Computed values

LiLa2FeO6 in R-3, No. 148, point defect Ir_Fe, 1 in 4 / rVV10 (remark: not the ground state; doubtful: it includes the strain energy of another functional's geometry) / energy of substitution: 1.89 eV
LaTiPt2Zn in I-4m2, No. 119, (1 0 0) surface, 8.1 Å film / r²SCAN / mean distance to the closest neighbouring atom: 2.629 Å / film thickness (nucleus to nucleus): 6.114 Å / shortest interatomic distance: 2.480 Å
In6AlAs5Sb2 in P1 / GGA-PBEsol / calculated electronic gap between occupied and empty levels: 0.000 eV
Si5C in P2/m, No. 10, point defect Si_i[0], 24-atom cell, Si-rich / HSE06 (remark: doubtful: it includes the strain energy of another functional's geometry) / E_f: 1.40 eV
Ru7Co in P-6m2, No. 187, point defect Fe_Ru (site 4 of 4), 3.57% Fe / GGA-PBEsol (remark: doubtful) / density of states within about 0.4 eV of the Fermi energy: 0.924 states/eV per atom / cell spin magnetic moment: 5.775 Bohr magnetons
ScCoBN in P4/nmm, (100) surface, 4.9 Å film / r²SCAN / mean distance to the closest neighbouring atom: 1.750 Å / film thickness (nucleus to nucleus): 3.393 Å / shortest interatomic distance: 1.401 Å
Hf3S3Se2Te in R3, sheet, 2 layers / HLE16 (remark: doubtful) / VBM depth below vacuum: 6.77 eV
BeZnTe2 in P-4m2, neutral Te vacancy, 32-atom cell / r²SCAN / calculated widest band gap in the vicinity of the Fermi level: 2.123 eV / calculated electronic gap between occupied and empty levels: 2.123 eV
rhombohedral elemental bismuth in R-3m, No. 166, point defect Sr_Bi, 1 in 32 / HSE06 / density of states within about 0.4 eV of the Fermi energy: 0.228 states/eV per atom
NbPdSi in Pnma, No. 62 / r²SCAN / density of states within about 0.4 eV of the Fermi energy: 0.528 states/eV per atom
Ti6CSb in R-3, Pb substituting for Sb, 1 in 4 / GGA-PBEsol / density of states within about 0.4 eV of the Fermi energy: 0.881 states/eV per atom
Ga4Al4TeSe7 in P3m1, No. 156, point defect Hg_Ga (site 2 of 4), 1 in 16 / r2SCAN+rVV10 (remark: doubtful: it includes the strain energy of another functional's geometry) / energy of substitution: 1.53 eV
Sc6SeS5 in C2/m, No. 12, (0 1 0) surface, 16.5 Å film / r²SCAN / calculated band-gap energy: 0.00 eV
AgCuSn in I4/mmm, No. 139, (1 0 0) surface, 6.2 Å film / PET-OMAD-S (machine-learned potential) / surface energy: 0.91 J/m2
La6YS8 in I4/mmm, neutral Y interstitial, 30-atom cell / r²SCAN / max. displacement of host atoms: 0.147 Å
Au4In3Sb in I4/mmm, No. 139, point defect V_Au[0] (next to 5 In and 1 Sb), 32-atom cell, from the pure elements / GGA-PBEsol / E_f: 0.62 eV
Zr3TiS8, point defect V_Zr[0] in a sheet, 36-atom cell / LDA / electron affinity (EA): 5.66 eV
Ti3PtC2 in P6_3/mmc, No. 194, point defect V_Ti[0] (3-fold site), 48-atom cell / HSEsol / density of states within about 0.4 eV of the Fermi energy: 0.391 states/eV per atom
CeSn3S8 in Pm-3m, No. 221 / r²SCAN (remark: doubtful: the cell and its end members may not have kept one structure) / excess enthalpy over a mechanical mixture of Fm-3m CeS2 and Fm-3m SnS2: 17.63 meV per atom
HfFeB4 in Cmmm, neutral B vacancy (site 3 of 3), 24-atom cell / HSEsol / density of states within about 0.4 eV of the Fermi energy: 0.188 states/eV per atom
Lu4Te3S2O2 in C2, No. 5 / GGA-PBEsol (remark: doubtful: the k-mesh, or the interpolation on it, may be too coarse) / lowest photon energy hν with α ≥ 10 μm⁻¹: 1.074 eV / reflectance at 589 nm: 23.25 % / RI at 589 nm: 2.606 / optical constant k at λ = 589 nm: 0.761
CoCrP2 in P2_1/m, No. 11, (0 1 0) surface, 10.7 Å film / GGA-PBEsol / density of states within about 0.2 eV of the Fermi energy: 0.769 states/eV per atom / electron spin polarization in an energy window around E_F: 3.25 % / maximum local spin moment: 1.331 Bohr magnetons
Sc6Ag5Bi in C2/m, No. 12, point defect Nb_Sc (next to 6 Ag, 2 Bi and 6 Sc), 1 in 12 / r²SCAN / density of states within about 0.4 eV of the Fermi energy: 0.805 states/eV per atom
YNi2In in P6_3/mmc, No. 194, point defect Y_In[0], 32-atom cell / N12 / density of states within about 0.4 eV of the Fermi energy: 0.676 states/eV per atom